Computed values

Crystal	Space group	Functional	Calculated band gap [eV]	measured
dicopper selenide	Pn-3m	r2SCAN0	3.84	Cu2Se (phase not stated): band gap = 1.2 eV